First-principles data

With PBEsol on HSE06 geometries, we obtain for Rh at the Zr position (RhZr) in monoclinic zirconium oxide (P2<sub>1</sub>/c) (charge -2, spin 1/2, about C1 symmetry, nucleus: Zr with 7 O at 1.98 to 2.27 Å, 3.26 Å from the atom with the most spin) (remark: hardly checked against measurements for such a metal; this charge is never the stable one; the isotropic part lacks core polarization) an axial hyperfine parameter b of ⁹¹Zr (defined by A∥ = a + 2b) of 0.45 MHz.